According to HSE06, Tl3Pu2ZrTe6 [C2/m] has a computed smallest direct band-gap energy E_g,dir of 0.57 eV. According to r²SCAN, ScHf3N [Pmn21] has a nearest-neighbour Hf–N distance of 2.22 angstrom and a nearest-neighbour Sc–N distance of 2.27 angstrom. According to HSE06, C7H5AgN4 [P21/c] has a computed energy gap of 4.2 eV. At the HSE06 level, HgCoPuO6 [P-31c] shows a highest Pu on-site moment magnitude within atom-centered spheres of 1.39 Bohr magnetons and a highest O on-site moment magnitude within atom-centered spheres of 0.10 Bohr magnetons. At the r2SCAN+U+rVV10 level, CsTlFeBr4 [P21/m] shows a ΔE_f of -1.2 eV atom⁻¹. According to r2SCAN+rVV10, CsScNpSe5 [Cmcm] has a density-of-states mass of conduction electrons of 8.9 m0, a N_c at 300 K of 6.6e+20 cm⁻³, an energy offset of the next same-spin conduction band of 0.00 eV, an energy of the opposite-spin conduction band minimum above the CBM of 0.89 eV, a hole effective mass of 0.46 m0 and a DOS effective mass m*_DOS (holes) of 0.50 m0. According to r²SCAN, SrRuAsF [P4/nmm] has a Drude plasma frequency of 2.45 eV, a root-mean-square Fermi velocity of 4.54 ×10⁵ m/s, a ρ_0 × λ of 39.6 ×10⁻¹⁶ Ω m², a smallest principal plasma frequency of 0.13 eV, a max. plasma freq. of 3.00 eV and a product of bulk resistivity and mean free path (ρ_0λ) along the optimal axis of 26.4 ×10⁻¹⁶ Ω m². According to r2SCAN+U, Rb2FeP2O6 [C2/m] has a net magnetic moment μ of 0.0 μB/atom. According to r²SCAN, La6RuRhIn2 [R-3] has a spectral width of the hyperbolic regime of 0.00 eV and a mean imaginary dielectric constant ε₂ due to interband transitions at wavelengths of 800 to 2500 nm of 42. According to r2SCAN+U, manaksite (KNaMnSi4O10) has an E_hull of 0.0 meV per atom and a mass density of 2.73 g/cm3. When it is measured, the density is 2.71 g/cm³ (manaksite, calculated from X-ray cell). According to r²SCAN, MgAg8Ga4 [C2/m] has a mean atomic volume of 17 Å³/atom. At the r²SCAN level, Sc3Zn3Al2 [Cmcm] shows a Sc 3d PDOS at E_F (states/eV/Sc atom) of 1.20, a Zn 3d PDOS at E_F (states/eV/Zn atom) of 0.019 and an Al 3p PDOS at E_F (states/eV/Al atom) of 0.30. According to r²SCAN, CuZr4Se8 [F-43m] has a nearest-neighbour Cu–Se distance of 2.39 angstrom and a nearest-neighbour Zr–Se distance of 2.68 angstrom. According to r²SCAN, CaAl11 [I41/amd] has an unscreened intraband plasma energy of 6.05 eV, a minimum principal-axis bare plasma energy ħω_p,min of 5.60 eV, a lowest plasmon frequency of 14.64 eV, a plasmonic figure of merit −ε′/ε″ at 633 nm of 1.7, an absorptance averaged over the solar spectrum in the opaque limit of 14 % and a fraction of daylight transmitted by a 10-nm-thick film of 11 %. At the r²SCAN level, ScPdAgGa [F-43m] shows a perceptual lightness L* of 72, an a* value of 13, a color parameter b* of 11 and a chroma (C*_ab) of 17. At the r²SCAN level, NiRh2Te4 [Fd-3m] shows an incompressibility of 96 GPa.